Q: What does PET-OMat-S (machine-learned potential) give for Mg2PbHgTe4 in C2/m (remark: without LO-TO splitting)?
A: The highest Γ-point phonon frequency is 182 cm⁻¹.

Q: What does PBEsol give for CuPdRhZr in Pmmm?
A: The formation energy from the elements is -0.64 eV per atom.

Task: estimate the MS1 result for ordered Cu2MgSi0.5Ge0.5S4 in Amm2.
Answer: computed VBM–CBM gap 1.39 eV

Task: estimate the evGW0@r²SCAN result for BiLaPb2O6 in C2/m.
Answer: computed minimum direct band gap 3.079 eV

Task: estimate the HSE06 result for Hg2PdCs2Cl8 in C2/m.
Answer: formation energy from the elements -1.19 eV per atom

Q: What does PET-OMat-S (machine-learned potential) give for ordered Ga0.6In0.2Al0.2N in R3m?
A: The K0 is 201 GPa.

Q: What does PBEsol give for NaLiNb2Se4 in P-3m1?
A: The static relative permittivity is 14.9.

Q: What does rVV10 give for CSe2 in Cmce (at 2 GPa)?
A: The relative enthalpy ΔH vs. the P42/mnm polymorph is -40.95 meV per atom.